{"formula": "SiMe3(OH) adsorbed on Ru(0001), with a full layer of H in fcc hollows", "case": "coverage 0.99 × 10¹⁴ cm⁻², molecular state", "xc": "r²SCAN+rVV10", "shortest nonbonded distance from adsorbate O to surface Ru [Å]": 3.20}